Computed values

crystal; system; theory; remark; decadic logarithm of the reaction probability per incident molecule at 250 °C
bare W(110) slab; "reaction Hf(NO3)4 → HfN4O12* (with its ring open) at a full inhibitor layer of butanethiol (bound by BuSH → C4H9* + S* + ½ H2; 2.7 per nm²), less one molecule per cell,, at a gas pressure of 10 Pa, in a 1.48 nm² simulation cell"; transition-state theory on optB88-vdW//r2SCAN+rVV10; "not checked against measurements; a higher saddle may lie on the way; an upper limit; with estimated vibrations"; 0.0